Relaxed structures from a DFT study of these cases:
- C on O's site with added H near the interface of amorphous Al2O3 on amorphous InGa3Zn2O8
- C on O's site near the interface of amorphous Al2O3 on amorphous InGa3Zn2O8

They can include metastable forms and reference structures, such as a clean host or a free molecule. Learned potentials proposed many of the starting structures, and made any amorphous part.

A periodic cell (Al52CGa30HIn10O157Zn20, charge +2, net moment 1 μB), relaxed in r2SCAN:
271
Lattice="11 0 0 0 11 0 0 0 25.3497" pbc="T T T"
Ga 8.399 3.827 0.196
O 7.88 9.375 0.206
O 0.257 9.904 0.214
In 2.555 3.942 0.398
Zn 3.613 0.739 0.645
Zn 7.588 0.346 0.671
O 5.938 7.144 0.85
Ga 9.595 9.059 0.899
Ga 5.584 5.122 0.956
O 3.745 5.528 1.096
Ga 3.202 7.317 1.069
O 5.832 3.168 1.203
O 8.918 5.386 1.172
In 10.908 6.147 1.177
O 1.394 7.735 1.208
O 9.096 2.719 1.534
Zn 0.058 2.866 1.648
O 3.287 10.103 1.618
O 0.416 0.953 1.695
O 3.032 2.351 1.664
Zn 1.415 9.908 1.826
O 9.008 10.53 2.096
O 6.351 0.423 2.162
O 0.808 4.508 2.32
O 9.853 7.753 2.33
Ga 6.061 2.143 2.679
Ga 5.716 7.311 2.721
O 3.963 7.837 2.745
O 6.05 5.466 2.816
Zn 8.334 6.356 2.822
Ga 10.302 0.391 3.078
Zn 8.855 3.534 3.206
O 7.273 7.952 3.345
Ga 3.798 9.921 3.343
In 7.319 10.005 3.389
Ga 2.924 2.128 3.463
O 0.38 9.852 3.55
O 4.723 2.605 3.945
O 1.141 6.782 3.941
Ga 10.832 8.056 3.891
O 2.823 0.418 4.012
O 7.336 2.468 4.009
Ga 1.34 4.88 4.06
O 10.029 1.825 4.233
O 8.931 5.113 4.221
Zn 4.997 4.846 4.272
O 5.405 9.986 4.261
O 1.756 2.975 4.556
Zn 2.995 7.161 4.552
O 3.163 5.176 4.729
O 8.651 10.657 4.893
O 2.958 9.081 4.975
Zn 1.569 10.45 5.057
Ga 8.326 1.462 5.242
O 4.869 7.318 5.438
Ga 5.582 2.451 5.629
O 10.136 7.979 5.587
Zn 10.963 2.814 5.706
Ga 4.714 9.124 5.739
O 6.049 4.262 5.821
O 0.624 4.71 5.845
In 8.044 4.706 6.055
O 6.699 1.117 6.277
O 8.946 2.723 6.522
In 2.611 4.02 6.501
Zn 10.779 6.306 6.532
In 9.216 9.57 6.573
O 0.487 10.318 6.624
O 4.061 2.472 6.744
O 7.12 8.977 6.96
Zn 5.148 6.732 7.207
O 4.689 10.218 7.199
O 1.055 2.465 7.418
O 9.198 5.676 7.387
O 1.389 7.065 7.406
H 7.873 7.161 7.493
C 6.945 7.728 7.558
Ga 0.803 8.739 7.687
Zn 1.46 0.566 7.753
O 3.907 5.261 7.832
Ga 6.461 10.692 7.762
O 8.48 0.055 8.113
Ga 4.379 1.815 8.409
In 7.963 2.288 8.411
O 10.061 8.845 8.418
O 7.01 4.195 8.595
O 6.096 1.297 8.788
Zn 2.67 6.677 8.804
O 4.171 7.912 8.751
O 3.144 0.603 8.881
O 1.885 9.537 8.882
Ga 3.818 9.72 8.886
Ga 5.263 4.574 9.019
Ga 0.277 2.789 9.089
Zn 8.817 5.234 9.217
O 9.559 3.308 9.486
O 0.102 0.88 9.559
O 5.809 9.899 9.604
O 4.348 3.12 9.71
O 1.557 3.93 9.805
In 6.074 7.79 9.826
Ga 9.472 10.914 9.757
Ga 9.632 7.875 9.93
O 10.484 6.29 10.04
O 8.016 6.987 10.086
Zn 1.76 0.006 10.306
O 5.2 5.85 10.304
O 8.215 1.109 10.534
Zn 6.319 0.469 10.67
O 2.372 6.806 10.8
Ga 2.937 3.226 10.862
O 9.743 9.472 10.971
O 3.067 9.778 11.169
In 0.779 5.34 11.261
O 2.297 1.609 11.449
In 9.168 2.62 11.686
Ga 4.119 6.29 11.732
Zn 7.757 6.329 11.956
Ga 2.235 8.353 11.956
O 5.218 1.138 12.084
O 10.983 3.527 12.092
O 3.336 4.55 12.103
O 8.179 4.484 12.129
O 5.962 7.434 12.051
Zn 3.631 0.166 12.463
O 10.237 1 12.79
Ga 1.009 1.448 12.814
O 0.617 8.323 12.936
Ga 9.834 9.144 12.859
O 3.469 7.474 13.049
O 8.444 7.91 13.004
O 0.647 5.648 13.317
Ga 6.159 1.877 13.449
O 1.95 10.934 13.442
Ga 6.67 8.43 13.486
O 8.011 2.118 13.6
O 5.981 3.705 13.646
Zn 4.095 4.089 13.785
Al 7.831 4.076 13.827
O 6.566 10.217 13.762
Al 0.178 4.047 13.892
O 1.389 2.725 14.01
Al 0.725 7.083 14.277
O 9.729 10.033 14.458
Ga 9.431 0.94 14.593
O 9.527 4.002 14.576
O 7.504 5.641 14.715
Al 3.765 7.517 14.876
O 4.219 5.712 14.988
O 5.792 7.645 15.005
O 3.427 9.327 15.087
Al 2.05 10.463 15.128
O 5.521 1.415 15.162
O 2.102 6.835 15.291
O 10.347 7.303 15.307
Al 6.486 10.912 15.356
O 3.307 3.442 15.518
Al 5.898 5.81 15.585
Al 8.78 6.522 15.694
Al 1.519 2.505 15.801
O 0.848 4.297 15.78
Al 2.543 5.147 15.838
O 8.091 0.399 15.925
O 10.566 1.911 15.856
O 2.344 0.949 16.012
Al 9.992 9.006 15.974
O 0.735 9.647 16.018
O 8.304 8.243 16.074
Al 4.812 2.741 16.198
Al 9.838 3.569 16.367
O 5.864 4.158 16.458
O 5.784 9.81 16.501
Al 6.65 8.236 16.718
Al 4.122 9.378 16.737
O 8.15 2.889 16.95
O 9.035 5.201 16.887
O 4.108 7.649 16.962
O 6.742 6.405 17.13
Al 7.377 4.444 17.351
Al 8.05 1.236 17.492
O 2.654 5.306 17.581
O 4.375 1.979 17.678
O 1.632 2.588 17.734
O 2.975 10.211 17.651
Al 1.222 9.635 17.754
Al 2.764 1.038 17.908
Al 2.949 6.979 18.127
O 10.278 9.139 18.065
O 10.412 3.488 18.165
O 1.493 7.968 18.212
O 6.609 0.637 18.312
Al 1.303 4.344 18.357
O 6.942 8.561 18.446
O 1.001 0.234 18.549
O 9.458 0.839 18.479
Al 0.017 1.823 18.521
O 0.226 5.737 18.574
Al 9.563 5.076 18.934
Al 7.349 6.861 18.916
Al 10.856 7.446 18.937
O 7.603 4.813 19.064
O 9.098 6.886 19.05
Al 5.214 1.582 19.214
Al 9.556 10.261 19.325
Al 6.475 10.085 19.37
O 4.828 9.364 19.648
O 3.472 0.952 19.673
O 3.562 6.812 19.752
O 6.043 2.943 20.116
O 2.02 4.247 20.054
O 6.065 6.47 20.082
O 0.591 1.915 20.223
O 8.06 10.096 20.209
Al 1.114 0.161 20.447
Al 6.245 4.728 20.516
O 5.806 0.486 20.61
Al 5.009 7.85 20.643
O 2.221 9.736 20.58
O 9.884 4.703 20.65
O 0.288 7.502 20.657
O 10.562 10.334 20.735
Al 3.889 10.489 20.668
Al 3.052 5.515 20.813
Al 1.437 3.028 21.23
O 4.485 4.655 21.421
Al 6.66 1.843 21.461
Al 0.153 5.821 21.507
Al 1.832 8.147 21.519
O 6.343 8.604 21.631
O 8.343 2.351 21.934
O 1.899 6.253 21.912
O 3.697 8.153 21.909
Al 7.714 9.582 21.875
O 7.284 4.891 22.017
Al 8.969 4.216 22.119
O 1.129 0.412 22.245
O 2.812 2.453 22.245
O 0.539 3.989 22.362
O 4.029 10.912 22.478
Al 10.738 10.186 22.551
Al 4.239 3.413 22.664
O 9.901 6.021 22.748
O 9.212 9.068 22.683
O 5.726 2.476 22.831
O 7.208 0.094 22.851
Al 2.602 0.822 23.024
O 0.912 8.829 23.016
Al 8.543 1.364 23.418
Al 6.675 5.75 23.451
Al 9.354 7.475 23.486
Al 4.268 7.899 23.532
Al 5.482 10.777 23.528
O 5.119 6.412 23.609
O 10.052 0.499 23.823
O 9.355 3.757 23.906
Al 0.118 3.98 24.031
O 7.697 7.105 23.978
O 5.447 9.126 24.191
O 4.141 3.503 24.428
O 2.171 0.559 24.676
Al 5.798 2.594 24.743
O 2.924 8.003 24.679
O 7.616 1.932 24.833
O 6.727 4.536 24.805
Al 1.098 8.4 24.763
O 5.203 0.87 24.885
O 0.603 2.613 25.045
O 0.993 5.181 24.973
O 10.324 7.689 24.964
Al 6.715 8.181 25.001
Al 0.447 0.77 25.149

A periodic cell (Al52CGa30HIn10O157Zn20, charge +2, net moment 1 μB), relaxed in r2SCAN:
271
Lattice="11 0 0 0 11 0 0 0 25.3497" pbc="T T T"
Ga 8.419 3.844 0.183
O 7.893 9.41 0.218
O 0.284 9.924 0.238
In 2.58 3.962 0.409
Zn 7.587 0.377 0.693
Zn 3.636 0.753 0.681
Ga 5.612 5.173 0.934
O 5.94 7.19 0.868
Ga 9.61 9.091 0.906
O 3.767 5.549 1.114
Ga 3.228 7.343 1.091
O 5.845 3.206 1.204
O 8.931 5.404 1.164
In 10.92 6.17 1.169
O 1.416 7.759 1.218
O 9.137 2.735 1.507
Zn 0.097 2.894 1.644
O 0.454 0.982 1.696
O 3.057 2.377 1.696
O 3.323 10.171 1.739
Zn 1.458 9.884 1.848
O 9.025 10.547 2.121
O 6.367 0.485 2.205
O 0.825 4.547 2.322
O 9.87 7.776 2.325
Ga 6.084 2.214 2.701
O 6.09 5.498 2.793
Zn 8.338 6.397 2.799
Ga 5.716 7.343 2.76
O 3.967 7.867 2.77
Ga 10.338 0.419 3.063
Zn 8.903 3.582 3.162
O 7.287 7.993 3.342
In 7.316 10.043 3.407
Ga 2.932 2.15 3.494
Ga 3.835 9.981 3.473
O 0.404 9.875 3.573
Ga 10.837 8.077 3.892
O 7.358 2.604 4.005
O 4.737 2.7 3.971
O 1.175 6.839 3.951
O 2.849 0.47 4.13
Ga 1.352 4.935 4.061
Zn 4.923 4.856 4.128
O 10.025 1.834 4.207
O 8.993 5.162 4.18
O 5.449 10.044 4.383
O 1.751 3.013 4.558
Zn 3.013 7.218 4.605
O 3.159 5.207 4.745
O 8.553 10.723 4.957
O 3.037 9.126 5.101
Zn 1.584 10.431 5.109
Ga 8.316 1.55 5.241
O 4.914 7.329 5.365
O 10.104 7.978 5.568
Ga 5.58 2.648 5.68
Zn 10.948 2.86 5.672
O 6.033 4.506 5.792
O 0.624 4.753 5.829
Ga 4.842 9.098 5.868
In 8.116 4.728 6
O 6.76 1.464 6.398
O 9.032 2.79 6.496
In 2.573 4.02 6.517
Zn 10.792 6.327 6.549
In 9.118 9.533 6.544
O 0.438 10.28 6.639
O 4.075 2.514 6.779
Zn 5.419 6.284 6.86
O 7.015 8.835 6.921
O 1.012 2.517 7.403
O 9.22 5.667 7.392
O 1.429 7.098 7.383
O 4.756 10.123 7.418
C 6.92 7.549 7.492
H 7.919 7.145 7.627
Zn 1.265 0.618 7.727
Ga 0.688 8.705 7.712
O 3.902 5.258 7.792
O 8.442 0.018 8.087
Ga 6.517 10.414 8.123
In 7.83 2.22 8.307
Ga 4.352 1.658 8.374
O 9.927 8.752 8.362
O 6.916 4.117 8.532
O 2.98 0.537 8.783
Zn 2.756 6.682 8.754
O 6.01 1.097 8.907
Ga 3.507 9.672 8.919
Ga 5.185 4.484 9.014
O 4.157 8.006 9.023
O 1.647 9.435 9.048
Ga 0.193 2.833 9.059
Zn 8.799 5.181 9.202
O 0.018 0.898 9.501
O 9.465 3.288 9.45
O 4.259 3.017 9.649
O 1.505 3.928 9.787
In 6.062 7.652 9.833
O 6.545 9.682 9.845
Ga 9.397 10.895 9.762
Ga 9.568 7.842 9.932
O 10.491 6.296 10.014
O 7.999 6.858 10.081
Zn 1.631 0.034 10.322
O 5.147 5.752 10.301
O 8.209 1.111 10.546
Zn 6.396 0.347 10.833
Ga 2.886 3.209 10.829
O 2.369 6.778 10.785
O 9.755 9.451 10.943
O 3.053 9.82 11.121
In 0.766 5.351 11.248
O 2.253 1.593 11.432
In 9.155 2.618 11.664
Ga 4.098 6.26 11.737
Ga 2.234 8.349 11.888
Zn 7.749 6.282 11.977
O 5.209 1.117 12.106
O 10.971 3.524 12.084
O 8.168 4.449 12.142
O 3.309 4.511 12.09
O 5.944 7.318 12.083
Zn 3.601 0.179 12.455
O 10.224 0.998 12.783
Ga 0.989 1.451 12.823
Ga 9.832 9.129 12.834
O 0.622 8.323 12.902
O 3.45 7.49 13.026
O 8.436 7.897 12.969
O 0.645 5.644 13.308
O 1.937 10.935 13.44
Ga 6.144 1.882 13.462
Ga 6.658 8.393 13.464
O 7.999 2.105 13.612
O 5.967 3.703 13.66
O 6.565 10.184 13.745
Zn 4.073 4.074 13.776
Al 7.829 4.054 13.84
Al 0.173 4.047 13.882
O 1.39 2.729 14.006
Al 0.733 7.089 14.25
O 9.726 10.021 14.434
Ga 9.425 0.934 14.585
O 9.527 3.997 14.577
O 7.505 5.631 14.715
Al 3.758 7.518 14.855
O 4.212 5.709 14.97
O 5.789 7.636 15.003
O 3.424 9.326 15.082
Al 2.046 10.462 15.126
O 5.52 1.399 15.17
O 2.099 6.837 15.28
O 10.349 7.303 15.278
Al 6.49 10.893 15.339
O 3.305 3.438 15.521
Al 5.893 5.803 15.577
Al 8.789 6.513 15.684
O 10.566 1.906 15.85
Al 1.519 2.506 15.8
O 0.846 4.296 15.781
Al 2.539 5.151 15.834
O 8.092 0.383 15.92
Al 9.991 9.001 15.948
O 2.343 0.948 16.011
O 0.728 9.65 16.017
O 8.309 8.232 16.07
Al 4.813 2.736 16.199
Al 9.845 3.567 16.366
O 5.862 4.154 16.458
O 5.787 9.803 16.494
Al 6.65 8.229 16.712
Al 4.122 9.375 16.73
O 8.152 2.887 16.944
O 9.042 5.2 16.886
O 4.111 7.647 16.959
O 6.742 6.399 17.128
Al 7.38 4.446 17.347
Al 8.055 1.231 17.484
O 2.656 5.309 17.577
O 2.977 10.208 17.648
O 4.378 1.978 17.682
O 1.634 2.588 17.736
Al 1.219 9.634 17.754
Al 2.767 1.035 17.909
Al 2.956 6.981 18.128
O 10.289 9.139 18.081
O 10.414 3.488 18.168
O 1.499 7.968 18.213
O 6.615 0.638 18.313
Al 1.313 4.346 18.359
O 6.947 8.561 18.44
O 9.463 0.84 18.479
Al 0.022 1.825 18.528
O 1.008 0.235 18.555
O 0.234 5.737 18.586
Al 9.569 5.075 18.937
Al 7.355 6.862 18.911
Al 10.861 7.449 18.942
O 7.609 4.81 19.063
O 9.104 6.884 19.052
Al 5.22 1.585 19.217
Al 9.566 10.265 19.332
Al 6.485 10.086 19.362
O 3.478 0.952 19.678
O 4.842 9.367 19.659
O 3.571 6.818 19.754
O 6.047 2.945 20.125
O 2.039 4.248 20.053
O 6.074 6.472 20.082
O 0.604 1.921 20.228
O 8.067 10.093 20.211
Al 1.129 0.168 20.454
Al 6.256 4.732 20.516
O 5.814 0.489 20.613
Al 5.021 7.853 20.649
O 2.234 9.742 20.592
O 9.89 4.71 20.657
O 0.292 7.513 20.663
O 10.571 10.351 20.746
Al 3.905 10.495 20.677
Al 3.063 5.522 20.815
Al 1.455 3.035 21.232
O 4.497 4.669 21.431
Al 6.668 1.844 21.468
Al 0.161 5.831 21.511
Al 1.842 8.154 21.524
O 6.358 8.594 21.646
O 8.351 2.36 21.94
O 1.908 6.263 21.911
O 3.71 8.156 21.918
Al 7.721 9.587 21.879
O 7.294 4.905 22.02
Al 8.975 4.218 22.121
O 1.146 0.422 22.257
O 2.827 2.46 22.253
O 0.562 4.004 22.359
O 4.045 10.922 22.488
Al 10.75 10.2 22.559
Al 4.252 3.423 22.67
O 9.223 9.084 22.691
O 5.735 2.478 22.841
O 9.915 6.034 22.759
O 7.22 0.107 22.853
Al 2.619 0.831 23.037
O 0.926 8.842 23.024
Al 8.559 1.376 23.427
Al 6.691 5.779 23.447
Al 9.371 7.492 23.493
Al 4.287 7.921 23.542
Al 5.497 10.801 23.541
O 5.134 6.431 23.636
O 10.07 0.512 23.837
O 9.381 3.758 23.901
Al 0.144 3.993 24.029
O 7.712 7.13 23.993
O 5.465 9.149 24.197
O 4.157 3.52 24.435
O 2.205 0.56 24.694
O 2.949 8.039 24.7
O 7.627 1.95 24.838
Al 5.809 2.612 24.753
O 6.75 4.561 24.799
Al 1.119 8.423 24.771
O 5.222 0.884 24.909
O 0.646 2.629 25.041
O 1.012 5.198 24.976
O 10.341 7.716 24.97
Al 6.73 8.21 25.015
Al 0.479 0.784 25.16

A periodic cell (Al52CGa30HIn10O157Zn20, charge +2, net moment 1 μB), relaxed in r2SCAN:
271
Lattice="11 0 0 0 11 0 0 0 25.3497" pbc="T T T"
Ga 8.433 3.697 0.098
O 7.889 9.369 0.183
O 0.287 9.877 0.239
In 2.629 3.947 0.402
Zn 7.534 0.312 0.739
Zn 3.631 0.699 0.71
Ga 9.598 9.095 0.86
O 6.385 6.975 1.03
Ga 5.681 5.211 1.06
O 8.962 5.253 1.123
O 3.811 5.535 1.127
Ga 3.234 7.311 1.141
O 5.825 3.228 1.247
In 10.923 6.141 1.198
O 1.418 7.715 1.262
O 9.18 2.625 1.458
Zn 0.149 2.804 1.603
O 0.459 0.896 1.723
O 2.961 2.338 1.705
O 3.297 10.12 1.784
Zn 1.423 9.828 1.886
O 8.97 10.506 2.135
O 9.784 7.764 2.242
O 6.369 0.478 2.32
O 0.706 4.476 2.367
Zn 8.101 6.559 2.361
Ga 6.104 2.229 2.725
O 3.962 7.784 2.818
Zn 8.995 3.845 2.851
O 5.927 5.425 3.033
Ga 10.288 0.371 3.073
Ga 2.764 2.037 3.487
Ga 5.615 7.234 3.508
O 7.287 7.931 3.496
Ga 3.812 9.881 3.513
In 7.256 9.971 3.49
O 0.321 9.797 3.578
O 4.621 2.532 3.916
O 7.45 2.763 3.913
O 0.905 6.755 3.948
Ga 10.601 8.044 3.896
O 8.989 5.338 3.973
Zn 4.592 4.604 4.074
Ga 1.127 4.855 4.123
O 2.807 0.371 4.177
O 10.054 1.755 4.277
Zn 2.761 7.144 4.453
O 5.376 9.735 4.454
O 1.676 2.977 4.617
O 2.94 5.218 4.779
O 8.543 10.707 4.971
Ga 8.307 1.558 5.114
O 2.906 8.939 5.093
Zn 1.502 10.331 5.1
O 5.006 7.151 5.314
In 7.76 4.549 5.375
O 9.998 8.062 5.625
Ga 5.242 2.388 5.678
O 5.739 4.181 5.749
Zn 10.836 2.797 5.766
O 0.394 4.729 5.902
O 6.586 1.212 6.03
Ga 4.566 8.853 6.037
H 7.773 7.213 6.084
O 8.763 2.903 6.41
Zn 10.638 6.407 6.496
In 2.427 4.067 6.606
Zn 5.529 5.947 6.743
In 9.115 9.665 6.707
O 0.527 10.325 6.719
O 3.831 2.438 6.835
C 7.598 6.413 6.811
O 4.516 10.456 7.053
O 7.093 9.244 7.342
Ga 6.301 10.886 7.341
O 8.744 6.043 7.432
O 0.943 2.539 7.454
O 1.282 7.016 7.46
Zn 1.458 0.671 7.715
O 3.901 5.203 7.776
Ga 0.821 8.739 7.757
O 4.286 8.058 7.892
O 8.799 0.37 8.059
In 7.957 2.354 8.399
O 10.074 8.858 8.439
Ga 4.328 1.872 8.51
O 6.07 1.247 8.656
Zn 2.882 6.792 8.674
Ga 3.819 9.816 8.762
O 3.045 0.676 8.906
O 6.943 4.189 8.86
O 2.004 9.411 8.938
In 6.176 7.965 8.951
Ga 5.201 4.698 9.148
Ga 0.274 2.822 9.193
Zn 8.622 5.241 9.321
O 9.541 3.371 9.447
O 0.162 0.952 9.685
Ga 9.498 0.038 9.778
O 4.372 3.179 9.795
O 1.579 3.992 9.8
O 5.44 9.784 9.75
O 7.812 7.208 9.941
Ga 9.51 7.957 9.932
O 4.991 6.308 9.993
O 10.184 6.282 10.143
Zn 1.769 0.022 10.345
O 8.142 1.138 10.533
Zn 6.27 0.356 10.591
O 2.297 6.9 10.671
Ga 2.926 3.317 10.932
O 9.704 9.546 10.957
In 0.741 5.455 11.178
O 2.957 9.846 11.271
O 2.341 1.69 11.505
In 9.135 2.647 11.689
Ga 4.286 6.441 11.745
Zn 7.692 6.355 11.817
Ga 2.176 8.354 11.908
O 10.953 3.601 12.016
O 3.493 4.687 12.041
O 5.255 1.097 12.063
O 8.149 4.518 12.091
O 5.957 7.043 12.368
Zn 3.644 0.177 12.509
O 10.238 1.051 12.778
Ga 1.022 1.457 12.825
Ga 9.802 9.158 12.836
O 8.427 7.911 12.909
O 0.566 8.329 12.911
O 3.426 7.535 13.022
O 0.697 5.668 13.267
Ga 6.16 1.897 13.416
Ga 6.673 8.325 13.536
O 1.943 10.985 13.496
O 8.012 2.148 13.592
O 5.984 3.717 13.647
Al 0.161 4.083 13.819
Al 7.816 4.129 13.809
Zn 4.117 4.177 13.769
O 6.544 10.12 13.773
O 1.364 2.778 13.989
Al 0.72 7.095 14.245
O 9.721 10.047 14.435
O 9.53 4.051 14.547
Ga 9.424 0.963 14.577
O 7.497 5.652 14.758
Al 3.742 7.539 14.854
O 4.208 5.744 15.008
O 5.518 1.408 15.127
O 5.786 7.656 15.097
O 3.424 9.339 15.106
Al 2.046 10.479 15.159
O 2.086 6.854 15.282
O 10.339 7.307 15.276
Al 6.475 10.892 15.332
O 3.306 3.462 15.495
Al 5.886 5.829 15.624
Al 8.79 6.517 15.708
O 10.565 1.928 15.832
Al 1.514 2.531 15.784
O 0.837 4.314 15.801
Al 2.532 5.168 15.842
O 8.079 0.405 15.905
Al 9.988 9.011 15.941
O 2.338 0.974 16.026
O 0.719 9.658 16.035
O 8.309 8.244 16.081
Al 4.811 2.743 16.173
Al 9.868 3.593 16.352
O 5.859 4.163 16.47
O 5.789 9.834 16.538
Al 6.652 8.247 16.74
Al 4.127 9.378 16.75
O 8.167 2.897 16.935
O 9.059 5.208 16.905
O 4.108 7.66 17.006
O 6.759 6.402 17.171
Al 7.389 4.446 17.351
Al 8.068 1.241 17.476
O 2.66 5.317 17.587
O 4.389 1.975 17.663
O 1.638 2.591 17.747
O 2.97 10.215 17.651
Al 1.212 9.628 17.771
Al 2.769 1.043 17.905
O 10.29 9.128 18.111
O 10.418 3.481 18.174
Al 2.959 6.983 18.158
O 1.502 7.968 18.246
O 6.639 0.652 18.336
Al 1.327 4.342 18.367
O 9.467 0.83 18.484
Al 0.028 1.822 18.543
O 6.974 8.568 18.463
O 1.012 0.229 18.573
O 0.247 5.726 18.622
Al 7.368 6.86 18.928
Al 9.581 5.054 18.953
Al 10.867 7.441 18.975
O 7.619 4.786 19.077
O 9.114 6.864 19.093
Al 5.226 1.587 19.203
Al 6.5 10.093 19.371
Al 9.564 10.258 19.351
O 3.494 0.95 19.674
O 4.87 9.352 19.696
O 3.582 6.81 19.783
O 6.032 2.94 20.138
O 2.076 4.229 20.059
O 6.092 6.465 20.104
O 0.614 1.902 20.246
O 8.067 10.081 20.25
Al 1.146 0.146 20.467
Al 6.278 4.722 20.521
O 5.804 0.48 20.62
O 2.276 9.732 20.627
O 9.914 4.657 20.669
O 0.313 7.486 20.694
Al 5.035 7.838 20.685
Al 3.946 10.509 20.694
Al 3.084 5.506 20.838
O 10.588 10.325 20.752
Al 1.497 3.005 21.229
Al 6.655 1.829 21.467
O 4.519 4.671 21.483
Al 0.195 5.784 21.522
Al 1.872 8.126 21.546
O 6.353 8.554 21.722
O 8.342 2.294 21.938
O 1.93 6.238 21.935
Al 7.729 9.537 21.912
O 7.308 4.863 22.029
O 3.733 8.094 21.97
Al 8.98 4.157 22.108
O 2.86 2.396 22.239
O 1.156 0.391 22.276
O 0.64 3.983 22.369
O 4.083 10.875 22.534
Al 10.767 10.156 22.561
Al 4.264 3.375 22.667
O 9.252 9.03 22.686
O 9.961 5.964 22.78
O 7.222 0.036 22.9
O 5.743 2.435 22.858
O 0.956 8.812 23.043
Al 2.639 0.779 23.051
Al 8.552 1.299 23.426
Al 6.717 5.71 23.485
Al 9.412 7.435 23.479
Al 4.307 7.889 23.596
Al 5.519 10.737 23.616
O 10.072 0.451 23.842
O 5.204 6.439 23.81
O 9.421 3.663 23.852
Al 0.175 3.946 24.023
O 7.763 7.061 23.968
O 5.47 9.09 24.316
O 4.152 3.465 24.429
O 2.223 0.495 24.709
O 2.957 7.993 24.746
O 7.627 1.888 24.848
Al 5.815 2.614 24.767
O 6.765 4.445 24.781
Al 1.129 8.377 24.786
O 5.249 0.857 24.974
O 0.661 2.56 25.02
O 1.024 5.134 25.023
O 10.372 7.66 24.965
Al 6.764 8.078 25.047
Al 0.489 0.724 25.149
